Calculated properties

At the MACE-MPA-0 (machine-learned potential) level, orthorhombic Pd5AuSn4 [Immm, #71] shows a cell volume per atom of 19.7 Å^3/atom.
According to DFT-PBEsol, monoclinic Cu2CdSiSe2Te2 [C2, #5] (-2% uniaxial strain along [001]) has a hole effective mass mh* harmonically averaged over directions of 0.140 m_e, a strain energy per atom of 1.310 meV/atom and a uniaxial normal stress (compression negative) of -0.815 GPa.
According to BLYP, Ti2NbGa2 [P4/mbm] (remark: doubtful: it includes the strain energy of another functional's geometry) has a heat of formation of -0.26 eV/atom.
At the DFT-r2SCAN level, tetragonal NaAuC2 [P4/mmm, #123] (+2% biaxial strain in the (001) plane) shows a cell volume per atom of 18.8 Å^3/atom.